[r2SCAN+U] LiTl9Mn3F24 (space group R3m): maximum local magnetic moment = 4.17 μB, Js = 0.00 T, energy change from FM to the most stable non-FM ordering = -27 meV per magnetic atom
[r2SCAN] Rb3NaMgTeO6 (space group C2): magnetization M = 0.0 μB per atom
[r2SCAN] zinc tungsten nitride Zn3WN4 (space group P-43m): formation energy per atom = -0.4 eV/atom
[PBE] strontium hafnium nitride Sr4HfN4 (space group P-1): formation energy per atom = -0.9 eV/atom